DFT results

Crystal & Symmetry & Case & Method & Remark & Result \\
\hline
SiO₂ (nitrided) on SiC (4H polytype, polar planes) & - & O atom (bonded to 2 Si at 1.59 to 1.60 Å with an angle of 139°; 4.8 Å from the defect's centre; 3.5 Å into the amorphous SiO2 from the interface at the C face (000-1) of 4H-SiC) at an O vacancy (charge 0; 4.3 Å into the amorphous SiO2 from the interface at the C face (000-1) of 4H-SiC) in a stack & HSE06 ΔSCF & atoms' shifts narrowly missed their lab check; one small model of the interface & core-level O 1s binding-energy shift (relative to the mean line inside the amorphous SiO2 without the defect) -0.14 eV \\
Ru(0001)-(2×2) with 0.25 ML of O in hcp sites & - & F atom (bonded to Ti, and to Ru of the surface; one of 2 alike) of intact adsorbed TiF4, at a coverage of 0.99/nm² & PBEsol ΔSCF on r²SCAN+rVV10 geometries & its lab check passed, but had no case like this; a bond of the surface opens & core-level F 1s binding energy (from the Fermi level, calibrated to one measured line) 683.78 eV \\
amorphous In-Ga-Zn-O (In:Ga:Zn = 2:3:1) & - & Ga atom (bonded to 4 O; 1.71 Å from the defect) at an O vacancy holding one H (charge +1; as H on metal; the missing O was bonded to 2 Ga and 1 Zn; nearest metals Ga at 1.7 Å, Ga at 1.7 Å, Zn at 2.6 Å, Ga at 3.5 Å and Zn at 3.5 Å) & DFT-r2SCAN & not checked against measurements; a learned potential made the glass; includes a lasting rearrangement of the glass; without the cell's charged background, about 0.2 eV higher per unit of positive charge; with the core hole its sign may differ & initial-state Ga 1s binding-energy shift (relative to its element's mean in the defect-free film) 0.05 eV; initial-state Ga 1s binding-energy shift (relative to the same atom without the defect) 0.01 eV \\
gas-phase ion-pair formation e⁻ + Pt(CO)3(SMe2) → Pt(CO)3⁻ + Me2S⁺ + e⁻ & - & - & r²SCAN-D4//ωB97X-D3(BJ) & not checked against measurements & thermochemical threshold energy at 0 K 7.35 eV \\
single Ru adatom on Ta(110) with Mn in a quarter of its top layer & - & - & transition-state theory on RPBE with PBEsol's prefactor & not checked against measurements; the clean slab's structure differs between functionals; the added element's arrangement is assumed; the prefactor is assumed, and may be tenfold off & rate per path of exchange with a surface atom (25 °C) 3400 s⁻¹; rate per path of exchange with a surface atom (100 °C) 210000 s⁻¹; rate per path of exchange with a surface atom (250 °C) 2.4e+07 s⁻¹; rate per path of exchange with a surface atom (400 °C) 3.3e+08 s⁻¹ \\
oxygen vacancy with 2 incorporated hydrogen atoms near the interface of amorphous La₂O₃ on amorphous SiO₂ & - & a-La₂O₃ side of interface 1, d = 0.5 Å & DFT-HSE06 & one site in one model; not checked against measurements & binding energy (positive if bound) relative to 2 free H atoms (charge +1 before and after) 5.20 eV \\
protonolysis reaction WH(O)F₃(g) + H₂(g) → WH₂(O)F₂(g) + HF(g) & - & - & ωB97X-D3(BJ) & - & W-F distance (reacting bond in the first reactant) 1.85 Å; W-F Mayer bond order (reacting bond in the first reactant) 1.03; Hirshfeld charge on the W in the first reactant 0.90 e; H-H distance (reacting bond in the second reactant) 0.76 Å; H-H Mayer bond order (reacting bond in the second reactant) 1.00 \\
a-InGaZnO₄ model prepared by cooling at 270 K/ps & - & O atom (neighbours Ga at 1.91 Å (which has 5 O), Ga at 1.91 Å (5 O), In at 2.20 Å (5 O); 3.59 Å from the defect) at an O vacancy with one H 3.6 Å away (charge -1; as H on metal; the missing O was bonded to 2 In and 1 Ga; the metals nearest to the vacant site are Zn at 1.5 Å, In at 1.9 Å, Zn at 2.1 Å, Zn at 2.6 Å and Ga at 3.0 Å) & LAK ΔSCF on r²SCAN geometries & not checked against measurements; a learned potential made the glass; metals trap two of the electrons, and in HSE06 such forms are almost never as stable as charge +1; includes a lasting rearrangement of the glass; without the cell's charged background, about 0.2 eV higher per unit of positive charge & core-level O 1s binding-energy shift (relative to its element's mean in the defect-free film) -0.22 eV \\
gas-phase ligand exchange Cu(dmap)2 + SiH2I2 → Cu(dmap)I + SiH2IOCH(CH2N(CH3)2)(CH3) & - & dmap: 1-dimethylamino-2-propoxide & ωB97X-D3(BJ) & - & Cu-I distance (new bond in the first product) 2.44 Å; Cu-I Mayer bond order (new bond in the first product) 1.02; Hirshfeld charge on the Cu in the first product 0.52 e; Si-O distance (new bond in the second product) 1.66 Å; Si-O Mayer bond order (new bond in the second product) 1.47; Hirshfeld charge on the Si in the second product 0.29 e \\
β-Si3N4(0001) with 6.0 NH2 and 6.0 NH per nm² & - & etch step (*N)2(*NH)SiF + HCl(g) + NH3(g) → (*N)2SiClF···*NH2 + NH3(g) (HCl adding across the Si-N back bond (to *NH), with NH3 as the proton's relay), 1.50 nm² cell & transition-state theory on HSE06-D3(BJ)//r²SCAN+rVV10 & r2SCAN+rVV10 missed its lab check on barriers; a higher saddle may lie on the way; a proton is already shared or passed in the adsorbed state; the saddle covers only a later part of the step & log10 of the rate constant of crossing the barrier in s⁻¹ (from the adsorbed state, 25 °C) -36.2; log10 of the rate constant of crossing the barrier in s⁻¹ (from the adsorbed state, 250 °C) -15.2; log10 of the rate constant of crossing the barrier in s⁻¹ (from the adsorbed state, 600 °C) -4.1 \\
bare TiN (100) substrate & - & surface Ti atom (bonded to 5 N, and to N of the adsorbate; 0.2 Å above the adsorbate-free surface's top heavy atom) beside the adsorbed product of the step Zr(NMe2)4 → Zr(NMe2)3* + NMe2*, at a coverage of 0.86/nm² & RPBE ΔSCF on r²SCAN+rVV10 geometries & its lab check passed, but had no case like this; the program warned about the relaxation's electronic state; the product may have lower forms & core-level Ti 2p3/2 binding-energy shift (relative to the substrate's own line) 0.43 eV \\
Mo(110) (clean) & - & band of the antisymmetric deformation of CH3 bonded to N (the lower in wavenumber of 2 such; 2 modes per cell) at the reacting site before the step NMe2* → NMe* + CH3* (earlier: NMe2 is adsorbed alone), 1.1 nm² surface cell & r²SCAN+rVV10 & not checked against measurements & infrared intensity (per cell, field normal to the surface) 0.0 km/mol \\
zinc-blende GaP & F-43m & Hf on Ga's site, charge 0, spin 1/2, about D2 symmetry, nucleus: Ga with 4 P at 2.35 to 2.37 Å, 3.92 Å from the atom with the most spin, mean of 4 alike & PBEsol on HSE06 geometries & - & net spin on the atom (in its Voronoi cell) 0.022 electrons \\
carbon interstitial (C_i) in the vicinity of the Al₂O₃–4H-SiC(0001) interface & - & 3.6 Å into the 4H-SiC from interface 2, the C face, (000-1), of 4H-SiC against Al2O3, bonded to 1 C + 3 Si at charge +2, bonded to 1 C + 3 Si at charge -2 & DFT-HSE06 & one site in one model; a metastable level; includes a wider rearrangement of the stack; not converged with the cell's size; this method missed its lab check & vertical level above valence band of 4H-SiC (charge +1 to 0) 1.78 eV; relaxation energy after the vertical transition (charge +1 to 0) 0.92 eV; vertical level above valence band of 4H-SiC (charge 0 to +1) 0.01 eV; relaxation energy after the vertical transition (charge 0 to +1) 0.85 eV; mass-weighted displacement ΔQ between the charge states (+1/0) 1.7 amu^½ Å \\
gallium arsenide & - & Sb atom occupying a Ga lattice site (Sb_{Ga}), M_tot = 0 μ_B at q = +2, M_tot = 1 μ_B at q = +1 & DD-r²SCAN + one-dimensional multiphonon theory with HSE06 coupling & other routes probably dominate; such values missed their lab check badly, and real capture can be far faster & direct multiphonon capture cross-section at 300 K (hole capture at charge +1) 2.4e-22 cm² \\
iridium monosilicide & Pnma & Ar bound to the Ir vacancy, Ar environment: 1 Ir + 5 Si, off-lattice host Si & DFT-r2SCAN & - & vibrational energy ħω of Ar in the fixed host (lowest of three modes) 24 meV; vibrational energy ħω of Ar in the fixed host (middle of three modes) 26 meV; vibrational energy ħω of Ar in the fixed host (highest of three modes) 44 meV \\
F-covered monoclinic ZrO₂(1̄11), 18.0 F atoms/nm² & - & reaction Zr* + F* + Ga(NMe2)3(g) → Zr(NMe2)* + GaF(NMe2)2(g) at a top Zr atom (originally bonded to 6 F; already out on the surface, 6.4 Å from its lattice site), surface: rebuilt, cell area: 1.33 nm² & RPBE//r²SCAN+rVV10 & not checked against measurements; includes a rearrangement of the surface; the surface has many rebuilt forms, and lower ones may exist; the surface is metastable, as it has a lower form & reaction energy of the ligand's uptake 0.81 eV \\
c-boron nitride & - & C atom occupying a B lattice site complexed with a C atom occupying a B lattice site (C_{B}–C_{B}), charge -1, spin 1/2, about C1 symmetry, nucleus: B with 4 N at 1.53 to 1.56 Å, 2.5 Å from the atom with the most spin & DD-PBE0 on HSE06 geometries & this charge is never the stable one; the sign means little, as η is near 1 & quadrupole coupling eQVzz/h of ¹¹B 0.36 MHz \\
amorphous Ga-Zn oxide (Ga:Zn = 1:2) & - & Zn atom (bonded to 5 O at 1.91 to 2.48 Å), defect-free, quenched sample 4 & r²SCAN with semicore states & such values missed their lab check; a learned potential made the glass & quadrupole coupling C_Q of ⁶⁷Zn 34.1 MHz \\
Si–O bond cleavage in Si(OSiH₃)(OH)₂-OH (SiO₂ cluster model) by HF with HCl in aqueous solution & - & 3 additional explicit water molecules, 1 M preassociated etchant, associative pathway & ωB97M-V/C-PCM//B3LYP-D4 & this method missed its lab check; the change with temperature is unreliable & log10 of the Eyring rate per bond in s⁻¹ (80 °C, 1 mol/L of preassociated etchant) 1.9 \\
Pt(111) (clean surface) & - & Si atom (in SiH2; bonded to 2 H, and to 2 Pt of the surface) of the adsorbed product of the step SiH2Cl* → SiH2* + Cl* (earlier: SiH2Cl2 dissociates at its bond to Cl), at a coverage of 0.94/nm² & RPBE ΔSCF on r²SCAN+rVV10 geometries & not checked against measurements; the program warned about the relaxation's electronic state; the product may have lower forms & core-level Si 2p3/2 binding-energy shift (relative to Si bonded to 2 H and 2 Cl in gaseous SiH2Cl2, after adding the adsorbate-free surface's work function) -3.78 eV \\
indium interstitial in amorphous CaMgSi₂O₆ & - & EF − E_VBM = Eg/2 & PBEsol on r²SCAN geometries & not checked against measurements; a learned potential made the glass & most stable charge state 1 e \\
near-interface S vacancy complexed with 2 F atoms at a-HfO₂/monolayer WS₂ & - & d = 1.5 Å from interface 1 into ML WS₂ & HISS & one site in one model; shallow levels aren't counted; includes a wider rearrangement of the stack & stable charge with the Fermi level at the VBM of monolayer WS2 2 e; stable charge with the Fermi level at the CBM of monolayer WS2 -2 e \\
intergranular diffusion of Ga along the Σ5 (210)[001] symmetrical tilt boundary in fcc Rh & - & - & DFT-PBEsol & the same calculation in r2SCAN missed its lab check & migration barrier of the pair of substitutional Ga and a vacancy on Rh sites (along [001]) 1.27 eV; migration barrier of the pair of substitutional Ga and a vacancy on Rh sites (along [1-20]) 1.63 eV; migration barrier of the Ga interstitial or interstitialcy (along [001]) 1.29 eV; migration barrier of the Ga interstitial or interstitialcy (along [1-20]) 1.90 eV \\
rearranged form of bare C54-TiSi2(001), after adsorbing 3.8 S per nm² & - & removal of one surface atom as SiS(g), 1.57 nm² cell & r²SCAN+rVV10 & not checked against measurements; a rebuilt layer, which a real surface needn't reach; an upper bound & removal energy (at the easiest site found, with any ligands taken from the surface) 4.48 eV \\
a-Ga-Zn-O (cation ratio Ga:Zn = 1:5) & - & Zn atom (bonded to 4 O at 1.98 to 2.07 Å), pristine structure from quench run 6 & r²SCAN with semicore states & such values missed their lab check; a learned potential made the glass & quadrupole coupling C_Q of ⁶⁷Zn 14.1 MHz \\
the reaction Al(CH3)(Cp)* → Al(Cp)* + CH3* on Al-terminated Ni2Al3(10-11) & - & - & rev-vdW-DF2 & this method missed its lab check; the barrier may be too low, as DFT didn't follow the whole path & activation barrier from the adsorbed reactant 0.40 eV \\
short-circuited W(110)/Hf₀.₅Zr₀.₅O₂(001)/W(110) capacitor with a polar Pca2_1 film & - & 8 cation planes thick, ordered alloy, bcc W strained to fit the film, abrupt single-domain model, polarization counted from cubic fluorite, with Ti in place of the metal of the electrode's first plane at its top interface, polarized away from the top interface, planes counted from the interface that the polarization points away from & r²SCAN+rVV10 & not checked against measurements & mean cation Bader charge in cation plane 1 2.28 e; mean cation Bader charge in cation plane 2 2.66 e; mean cation Bader charge in cation plane 3 2.67 e; mean cation Bader charge in cation plane 4 2.67 e; mean cation Bader charge in cation plane 5 2.67 e; mean cation Bader charge in cation plane 6 2.67 e \\
Al(CH3CH(CH2)CH3)2(EtCp) adsorbed on Al-terminated NiAl(100) & - & - & optB88-vdW//rev-vdW-DF2 & the same calculation in rev-vdW-DF2 missed its lab check; a bond is so stretched that an adsorbate may be little more than its pieces; an adsorbate's ring lies on the surface, and has nearly left its metal; some starts fell apart, so it may be short-lived & adsorption energy (negative if bound) -3.10 eV; formation energy (against Al(s), CH4(g) and H2(g)) 8.71 eV \\
m-HfO₂(1̄11) surface with mixed hydroxylation, 2.3 bridging and 2.3 terminal OH per nm² & - & reaction O-H* + Mn(iPr-amd)2 → O-Mn(iPr-amd)* + HiPr-amd (first ligand exchange; iPr-amd = N,N'-diisopropylacetamidinato), 1.31 nm² supercell & r²SCAN+rVV10 & this method missed its lab check on barriers; a barrierless path may exist; crowded by its periodic images & activation barrier (from the adsorbed state) 0.41 eV; transition-state energy (relative to the separated reactants) -1.65 eV; reverse barrier (from the adsorbed products) 0.40 eV \\
amorphous In-Ga-Zn-O (In:Ga:Zn = 1:1:2) & - & O atom (bonded to 1 In and 3 Zn; 2.96 Å from the defect) at an O vacancy (charge +2; the missing O was bonded to 2 In and 1 Ga; nearest metals In at 2.3 Å, In at 2.3 Å, Ga at 3.2 Å, Ga at 3.3 Å and Ga at 3.3 Å) & DFT-r2SCAN & not checked against measurements; a learned potential made the glass; includes a lasting rearrangement of the glass; without the cell's charged background, about 0.2 eV higher per unit of positive charge; with the core hole its sign may differ & initial-state O 1s binding-energy shift (relative to its element's mean in the defect-free film) 0.25 eV; initial-state O 1s binding-energy shift (relative to the same atom without the defect) 0.05 eV \\
V_O–H complex, with one H inside the vacancy, in a-InGaSnZnO (In:Ga:Sn:Zn = 2:1:1:2) & - & averaged across sites & DFT-HSE06 & a learned potential made the glass; not checked against measurements & reaction energy per H of filling the vacancy from H2 gas (negative if favourable) (charge 0 when empty and +1 when filled, Fermi level at the conduction band minimum) -0.45 eV; reaction energy per H of filling the vacancy from H2 gas (negative if favourable) (charge +2 when empty and +1 when filled, Fermi level at the conduction band minimum) -0.12 eV \\